First-principles data

compound & space group & system & method & result \\
\hline
Al3Ni(11-20) surface & R-3m, No. 166 & 7.2 Å thick film & PBEsol & near-Fermi-level density of states (DOS, window half-width ≈ 0.2 eV) 0.484 states/eV per atom \\
orthorhombic NiGe(010) surface & - & 3.5 Å thick film & PBEsol & surface energy per unit area 1.48 J m⁻² \\
PdFe(11-20) surface & R-3m, No. 166 & 9.5 Å thick film & PBEsol & near-Fermi-level density of states (DOS, window half-width ≈ 0.2 eV) 0.879 states/eV per atom; spin polarization near the Fermi level -67.91 %; maximum site-projected spin moment 3.138 μB \\
Ca2BaF6 & P-3m1, No. 164 & - & SevenNet-l3i5 (machine-learned potential) & E_form -3.91 eV/atom \\